formula & space group & case & method & remark & hole effective mass (harmonic mean over directions) [mₑ] & measured \\
\hline
CdPb₃SeTe₃ & Cm & +3% (001) biaxial strain & DFT-r2SCAN & doubtful & 0.280 & - \\
CS14 & R-3m & at 1.5 GPa & r²SCAN+D3(BJ) & - & 2.466 & - \\
HfSSe & C2/m & under 3 GPa pressure & rev-vdW-DF2 & doubtful: the gap is so narrow that the bands may be inverted & 0.387 & - \\
GaAl3P2Sb2 & Amm2 & -1% uniaxial strain along [001] & optB88-vdW & - & 0.196 & - \\
S & P-1 & - & PBEsol+D3 & - & 2.570 & - \\
Zn₂SiS₄ & I-42d & - & DFT-r2SCAN & - & 1.588 & - \\
CaPS3 & R-3 & - & r²SCAN+D3(BJ) & - & 1.465 & - \\
33R-carborundum & - & under 4 GPa pressure & GFN1-xTB (tight binding) & - & 0.934 & SiC (4H, P63mc) at ambient pressure: hole mass 1 m_e (300 K) \\